Simulation summary

## Sn2NaKI6 (No. 146)
r²SCAN results
ρ: 4.07 g/cm³
E_coh: 2.53 eV per atom